{"formula": "Co substituting for Al at the (112)[1-10] symmetric tilt grain boundary in θ-CuAl2", "case": "substituting for Al 0.5 Å from the boundary plane, one solute atom per 0.83 nm²", "xc": "r2SCAN meta-GGA", "remark": "not checked against measurements; a lower, rearranged form isn't counted; the solute relaxes over 1 Å off that site", "solute segregation energy, referenced to a substitutional site in bulk CuAl2 (negative values favour segregation) [eV]": -0.93}